{"compound": "iridium (111) surface, bare before adsorption, with 11.8 × 10¹⁴ S atoms/cm² adsorbed", "system": "0.76 nm² cell", "method": "r²SCAN+rVV10", "remark": "a rebuilt layer, which a real surface needn't reach; from a provisional projection", "ICOHP(S-Ir), mean for added S bonded to 3 Ir [eV]": -3.29, "ICOBI_avg (S–Ir) for added S with 3 S–Ir bonds": 0.52}